DFT results

DFT (LDA) predicts that a (110) film of Ti2FeIn (about 8 Å thick (on the ordered crystal's own axes), with Cd for the outermost In) has an electronic density of states near the Fermi level (within about 0.2 eV) of 0.891 states/eV per atom.
DFT (LDA) gives the (100) YNi$_2$Zn$_4$ surface [I4/mmm, No. 139] (9.5 Å film) an electronic density of states near the Fermi level (within about 0.2 eV) of 0.558 states/eV per atom.
DFT-HSE06 gives the (11$\bar{2}$0) RuCo$_2$Ag surface [P3m1, No. 156] (6.6 Å film) an electronic density of states near the Fermi level (within about 0.2 eV) of 0.346 states/eV per atom, a spin polarisation of the electronic states near the Fermi level of -8.63 % and a maximum local spin moment of 2.249 μ_B.
DFT-PBEsol predicts that the (001) surface of Ta2W [Cmcm] (9.2 Å film) has an electronic density of states near the Fermi level (within about 0.2 eV) of 0.935 states/eV per atom.
DFT-HSE06 gives a (10-10) film of ScZr2Zn6 (about 13 Å thick ({11-20} on the underlying hexagonal axes)) an electronic density of states near the Fermi level (within about 0.2 eV) of 0.696 states/eV per atom.
DFT-PBEsol gives the (010) surface of MnBSi [P21/m] (5.7 Å film) an electronic density of states near the Fermi level (within about 0.2 eV) of 0.630 states/eV per atom, a spin polarisation of the electronic states near the Fermi level of -4.86 % and a maximum local spin moment of 1.675 μ_B.
DFT-PBEsol predicts that the (010) Gd$_2$B$_3$C$_2$ surface [Cmmm, No. 65] (6.8 Å film) has an electronic density of states near the Fermi level (within about 0.2 eV) of 0.402 states/eV per atom, a spin polarisation of the electronic states near the Fermi level of -11.38 % and a maximum local spin moment of 6.936 μ_B.
DFT-HSE06 gives the (110) MgYNiCu surface [F$\bar{4}$3m, No. 216] (11.4 Å film) an electronic density of states near the Fermi level (within about 0.2 eV) of 0.562 states/eV per atom.
DFT-PBEsol predicts that the (101) V$_4$FeGe$_3$ surface [I4/mcm, No. 140] (8.5 Å film) has an electronic density of states near the Fermi level (within about 0.2 eV) of 0.768 states/eV per atom, a spin polarisation of the electronic states near the Fermi level of 5.73 % and a maximum local spin moment of 1.927 μ_B.
MS-B86bl predicts that Sr$_2$PtAl [R3m, No. 160] has an electronic density of states near the Fermi level (within about 0.2 eV) of 0.802 states/eV per atom and a Fermi velocity averaged over the Fermi surface of 4.326 10⁵ m/s.
DFT-PBEsol predicts that a (0001) film of Co (about 15 Å thick, with Ni for the outermost Co) has an electronic density of states near the Fermi level (within about 0.2 eV) of 0.971 states/eV per atom, a spin polarisation of the electronic states near the Fermi level of -67.92 % and a maximum local spin moment of 1.826 μ_B.
DFT-HSE06 predicts that the (110) Zr$_2$Al$_3$ surface [P4/m, No. 83] (18.7 Å film) has an electronic density of states near the Fermi level (within about 0.2 eV) of 0.478 states/eV per atom.
vdW-DF2 gives the (110) MgIrRhAl surface [F$\bar{4}$3m, No. 216] (4.3 Å film) an electronic density of states near the Fermi level (within about 0.2 eV) of 1.077 states/eV per atom.
DFT-r2SCAN gives a (110) film of Sc$_3$Pd$_2$Zn (about 9 Å thick, with Cu for the outermost Pd) an electronic density of states near the Fermi level (within about 0.2 eV) of 0.876 states/eV per atom.
WC predicts that Ca$_4$Ga$_2$Al [R$\bar{3}$m, No. 166] has an electronic density of states near the Fermi level (within about 0.2 eV) of 0.532 states/eV per atom.
DFT (LDA) predicts that the (010) surface of Sr4Cu2Al3 [C2/m] (8.0 Å film) has an electronic density of states near the Fermi level (within about 0.2 eV) of 0.676 states/eV per atom.
r2SCAN-L predicts that PtPd3 [I4/mmm] has an electronic density of states near the Fermi level (within about 0.2 eV) of 2.069 states/eV per atom and a Fermi velocity averaged over the Fermi surface of 2.538 10⁵ m/s.
EV93 predicts that a (110) film of Ta3Pt4 (about 7 Å thick, with Nb for the outermost Ta) has an electronic density of states near the Fermi level (within about 0.2 eV) of 0.640 states/eV per atom.
r2SCAN+SOC gives NbMoN [P4/nmm] an electronic density of states near the Fermi level (within about 0.2 eV) of 0.293 states/eV per atom.
DFT-HSE06 predicts that the (11-20) surface of SrMgAu2Ge2 [P-3m1] (11.1 Å film) (remark: doubtful) has an electronic density of states near the Fermi level (within about 0.2 eV) of 0.360 states/eV per atom.
HSE12s gives the (100) Ti$_3$Al surface [I4/mmm, No. 139] (5.9 Å film) an electronic density of states near the Fermi level (within about 0.2 eV) of 0.758 states/eV per atom.
WC predicts that Ti$_2$CoGa [P4/mmm, No. 123] has an electronic density of states near the Fermi level (within about 0.2 eV) of 1.166 states/eV per atom and a Fermi velocity averaged over the Fermi surface of 1.958 10⁵ m/s.
DFT-r2SCAN gives the (110) Sc$_4$ZrNi$_5$ surface [P4/mmm, No. 123] (4.4 Å film) an electronic density of states near the Fermi level (within about 0.2 eV) of 0.830 states/eV per atom.
HISS gives the (010) Hf$_2$TaMoSi$_2$ surface [Pmc2$_1$, No. 26] (16.5 Å film) an electronic density of states near the Fermi level (within about 0.2 eV) of 0.275 states/eV per atom.